{"compound": "As1 Ca1 Li1", "space_group": "#129", "method": "HSE", "calculated electronic band gap [eV]": 1.71}
{"compound": "Sc5ZrIn4", "space_group": "P4/mmm", "system": "(110) surface, 9.3 Å film", "method": "r²SCAN", "⟨dNN⟩ [angstrom]": 3.039, "film thickness t from the outermost nuclear positions [angstrom]": 7.405, "closest atom–atom distance [angstrom]": 2.960}
{"compound": "Cu2 In1 Mn1 Se4", "space_group": "#121", "system": "titanium replacing manganese, 1 in 4", "method": "MACE-MPA-0 (machine-learned potential)", "substitutional energy [eV]": -1.40}
{"compound": "Pb3 S1 Se1 Te1", "space_group": "#156", "system": "neutral tellurium monovacancy (site 1 of 2), 36-atom cell", "method": "N12-SX", "calculated maximum bandgap in the neighbourhood of the Fermi energy [eV]": 0.738, "calculated gap between the highest occupied and lowest unoccupied levels [eV]": 0.738}